Crystal  Symmetry  Functional  Energy above hull (E$_{hull}$) [meV per atom]  Cohesive energy [eV/atom]  Density [g/cm3]  E$_{form}$ (SOC) [eV/atom]
CsTl$_2$ScCl$_6$  R$\bar{3}$, #148  r2SCAN+rVV10  59  3.72  4.07  -1.929